First-principles data

Crystal & Symmetry & System & Method & Softest optical mode frequency at q = 0 (negative if unstable) [cm^-1] \\
\hline
MnTi2ZrO6 & R3 & - & PET-OMat-S (machine-learned potential) & 147.7 \\
InGaP2 & P3m1 & +1.6% biaxial strain in the (0001) plane & MACE-MPA-0 (machine-learned potential) & 69.25 \\
Na$_6$Cl$_5$I & Cmmm & - & GGA-PBEsol & 41.21 \\
SnSi$_2$Ge$_3$ & P3m1 & -1% [0001] uniaxial strain & GFN1-xTB (tight binding) & 36.84 \\